nitrogen incorporated in place of oxygen in an amorphous oxide of In, Ga and Zn in the atomic ratio 1:1:2, site: O, original neighbors: Zn 1.93 Å, Zn 2.01 Å, In 2.08 Å, Zn 2.11 Å by r²SCAN (remark: a learned potential made the glass; not checked against measurements, and a related check on crystals missed; one site in one model) => V_O filling energy per ½N2 (charge 0 vacant, -1 occupied, εF at the CBM, negative if energy is released) 1.36 eV, V_O filling energy per ½N2 (charge +2 vacant, -1 occupied, εF at the CBM, negative if energy is released) 1.15 eV
hawleyite (cadmium sulphide), As_i by DD-RSH-CAM (remark: a lower state may be missing; the guest may have taken a host atom's site; a further charge may be stable; this method missed its lab check) => highest stable charge state 3 e, lowest stable net charge -1 e
SiO2 on Si(001) (model 2), Si atom (bonded to 1 H at 1.53 Å, 1 O at 1.75 Å and 3 Si at 2.34 to 2.53 Å; bonded to the added H; 2.3 Å into the Si from the interface) at a regular Si-Si bond with added H (charge -1; 1.6 Å into the Si from the interface) in a stack by r2SCAN ΔSCF on HSE06 geometries (remark: atoms' shifts narrowly missed their lab check; one small model of the interface; the frozen core made Si's shifts 12% too large in test molecules) => binding-energy shift of the Si 2p photoemission line from its mean position in the defect-free Si interior 0.07 eV
wurtzite AlN with B on 4.17% of the cation sites, (0001) film at +1% biaxial strain, one quasi-random Al46B2N48 cell, single domain by PBEsol (remark: the same calculation in r2SCAN+rVV10 missed its lab check) => effective piezoelectric coefficient d33,f of a clamped film along the film normal 5.30 pm/V
reaction Ru(MeCp)2(g) + 5 chd(g) → Ru(s) + 5 C6H6(g) + 6 C2H4(g), chd: 1,3-cyclohexadiene by RPBE//rev-vdW-DF2 (remark: this method missed its lab check, putting depositions too far uphill) => reaction energy (electronic) -1.08 eV, ΔG_rxn (200 °C, each gas at 1 bar) -5.15 eV, ΔG_rxn (300 °C, each gas at 1 bar) -5.91 eV, ΔG_rxn (400 °C, each gas at 1 bar) -6.68 eV
RhH(CO) adsorbate on Rh(111) by rev-vdW-DF2 (remark: this method missed its lab check) => ΔE_form (ref. Rh(s), CH4(g), H2O(g), H2(g)) 1.51 eV
bare Pt(111), reaction [C6H15O3Si]* + MoO2Cl2 → Cl* + [C6H15O3Si]MoO2Cl* at a full inhibitor layer of trimethoxy(propyl)silane (bound by Si(nPr)(OMe)3 → SiC6H15O3* + ½ H2; 1.8 per nm²), 1.67 nm² cell by rev-vdW-DF2//r2SCAN+rVV10 (remark: not checked against measurements; the top may be a constrained point on the way into the layer) => apparent activation energy relative to the separated reactants -0.10 eV
the aqueous equilibrium [Hf(H2O)8]⁴⁺ + Cl⁻ ⇌ [HfCl(H2O)7]³⁺ + H2O by PBE0-D3(BJ)/SMD//B3LYP-D4 with no outer waters (remark: the same calculation in ωB97M-V/SMD missed its lab check; the method's mean absolute error on like measurements is 8.8 log units) => binding constant expressed as log10 K at 25 °C 9.0